Calculated properties

At the EAM (force field) level, TaNi5 [Cmmm] shows an incompressibility of 204 GPa. At the r²SCAN level, a (110) film of TiRhAs (around 8 Å in thickness, indices relative to the ordered structure's axes, outermost As exchanged for P) shows a calculated E_gap of 0.19 eV.